DFT results

An F atom (in ClF2; bonded to Cl, and to Hf of the surface) of reacted ClF3 (split into ClF2 (on Hf and O) and F (on Hf)) on OH-terminated m-HfO₂(001) (7.6 bridging OH nm⁻²) (coverage 0.95 per nm²) was studied in r²SCAN ΔSCF on r²SCAN+rVV10 geometries (remark: its lab check passed, but had no case like this; other products may be lower), where its F 1s binding energy (referenced to the vacuum level of the adsorbate-free surface, calibrated to one measured line) equals 690.16 eV.